Computed values

[r2SCAN+rVV10 with HSE06 band edges] NaF(100)/RbLaSe2(0001) heterointerface, fit 2: valence band discontinuity ΔEv (positive if higher in the film) = -5.71 eV, conduction band discontinuity ΔEc (positive if higher in the film) = 0.254 eV
[r²SCAN] Al5O9Ti in P-1, no. 2, without spin polarization: V/N = 8.8 Å³ per atom
[r2SCAN+rVV10] Sb(0001)/MgO(001) (rock salt type) (remark: this method failed a lab check: a work of adhesion's change between two substrates): work of separation (WoS) = 0.320 J/m2, work of adhesion (capped at twice the metal surface energy) = 0.323 J/m2, contact angle θ = 85.7 degrees
[r²SCAN] C4Ti9 in P31m, no. 157: density = 4.53 g/cm3, energy above the convex hull of competing phases = 59 meV atom⁻¹, E_coh = 6.22 eV/atom, density of states at the Fermi level = 0.57 per eV per atom
[r2SCAN+rVV10] TiC(100)/RuB2(100) stack: work of interfacial separation = 3.40 J/m2, shortest interfacial contact distance = 1.60 Å, contact potential difference = -0.520 eV
[r2SCAN+rVV10] ScGe(001)/MgO(100) stack (remark: this method failed a lab check: work of separation): work of interfacial separation = 0.651 J/m2
[r2SCAN+rVV10] Pm-3n V3Si(100) on Fm-3m SrO(100) (remark: this method failed a lab check: work of separation): work of interfacial separation = 1.41 J/m2
[r2SCAN+rVV10] Fm-3m Al(100) on Pm-3m SrMnO3(100): shortest interfacial contact distance = 1.78 Å, interface dipole potential step ΔV = -1.66 eV
[r2SCAN+rVV10 with HSE06 band edges] P4/mbm Hf3Ge2(110) on F-43m BN(110) (remark: this method failed a lab check: a barrier's change between two metals on one substrate): n-type Schottky barrier height = 3.25 eV, p-type Schottky barrier height = 2.54 eV
[r2SCAN+rVV10] monolayer Sb2Te3 on a Cr(110) electrode (remark: the sheet didn't stay whole): work of separation without relaxation = 3.71 J/m2, interlayer distance = 2.12 Å, contact work function = 4.95 eV, ΔE_vac on adding the sheet = -0.471 eV
[r2SCAN+rVV10 with HSE06 band edges] MgF2(110)/Si(111) heterointerface, fit 3: valence band discontinuity ΔEv (positive if higher in the film) = -6.41 eV, conduction band discontinuity ΔEc (positive if higher in the film) = 2.11 eV
[r2SCAN+rVV10] P63/mmc BN(0001) on I-42d CuBS2(103): work of interfacial separation = 0.334 J/m2, shortest interfacial contact distance = 2.39 Å, interface dipole potential step ΔV = -0.974 eV
[r2SCAN with HSE06 band edges] a-SiO2/IrMn interface (remark: a learned potential made the glass; doubtful): p-type Schottky barrier height = 4.59 eV
[r²SCAN] Ba4O12PbTi3 in Imm2, no. 44: net magnetization = 0.00 μB/atom
[HSE06 with r2SCAN's spin-orbit shift] TeO2 on BiTeBr: calculated bandgap of the top layer = 3.67 eV
[r2SCAN+rVV10] P63mc BeO(0001)B on Pnma LaGaO3(110), fit 2: work of interfacial separation = 1.87 J/m2, shortest interfacial contact distance = 1.58 Å, interface dipole potential step ΔV = 1.92 eV
[r2SCAN+rVV10] bilayer Mg2Al2Se5 (remark: this method failed a lab check: work of separation): interlayer separation energy = 0.240 J/m2
[r2SCAN+rVV10 with HSE06 band edges] MgBr2(0001)/GaAs(111)B heterointerface: valence band discontinuity ΔEv (positive if higher in the film) = -3.94 eV, conduction band discontinuity ΔEc (positive if higher in the film) = 0.217 eV
[r2SCAN+rVV10 with HSE06 band edges] Ag3AsSe3(11-20)/Zn3Mo2O9(001) heterointerface: valence band discontinuity ΔEv (positive if higher in the film) = 2.19 eV, conduction band discontinuity ΔEc (positive if higher in the film) = -0.868 eV
[r2SCAN with HSE06 band edges] PtSr on amorphous Al2O3 (remark: a learned potential made the glass; doubtful): p-type Schottky barrier height = 5.01 eV
[r²SCAN] Hf4Os3Zn in Im-3m, no. 229: formation energy = -0.64 eV/atom
[r2SCAN+rVV10] C2/m Ga2O3(100) on P42/mnm TiO2(100): work of interfacial separation = 0.819 J/m2, shortest interfacial contact distance = 1.88 Å, interface dipole potential step ΔV = -0.764 eV
[r²SCAN] GaP(001) covered by HfSi2: interface energy = -0.0193 J/m2
[r2SCAN+rVV10 with HSE06 band edges] Pm-3m KMgF3(100) on Pbam PbZrO3(100): valence band discontinuity ΔEv (positive if higher in the film) = -3.74 eV, conduction band discontinuity ΔEc (positive if higher in the film) = 2.52 eV
[r2SCAN+rVV10 with HSE06 band edges] V(110) on Y2O3(110) (bixbyite structure): n-type Schottky barrier height = 1.41 eV
[r2SCAN+rVV10] KMgF3(100)/SrN2O6(100) stack: work of interfacial separation = 0.409 J/m2, shortest interfacial contact distance = 2.08 Å, interface dipole potential step ΔV = -1.30 eV
[r²SCAN] PaCoNi2Be2 in Cmmm: density = 9.84 g/cm3, E_coh = 5.01 eV/atom, density of states at the Fermi level = 0.571 per eV per atom
[r2SCAN+rVV10 with HSE06 band edges] Fm-3m MgSe(100) on R-3m La2GeI2(0001), fit 2: valence band discontinuity ΔEv (positive if higher in the film) = -0.215 eV, conduction band discontinuity ΔEc (positive if higher in the film) = 1.69 eV
[HSE06 + SOC] InxGa1−xAs (x = 0.5625)/Al0.5625Ga0.4375As0.4375Sb0.5625 heterojunction, pseudomorphic on InP(110): conduction band discontinuity ΔEc (positive if higher in the second layer) = 1.01 eV, valence band discontinuity ΔEv (positive if higher in the first layer) = -0.206 eV, calculated bandgap of the first layer = 0.608 eV, calculated bandgap of the second layer = 1.41 eV
[r2SCAN+rVV10] NaCl(110)/Sb2Se3(101) stack, fit 3: work of interfacial separation = 0.201 J/m2, shortest interfacial contact distance = 3.18 Å, interface dipole potential step ΔV = -0.0153 eV
[HSE06 with r2SCAN's spin-orbit shift] ZrSe2/MoxW1−xTe2 (x = 0.25) vdW heterojunction (remark: unreliable, as it has next to no gap): calculated bandgap of the bottom layer = 1.22 eV, calculated bandgap of the top layer = 1.08 eV
[r2SCAN+rVV10] SrCu2O2(100)/MnTiO3(01-12) stack: work of interfacial separation = 1.79 J/m2, shortest interfacial contact distance = 1.86 Å, interface dipole potential step ΔV = -1.16 eV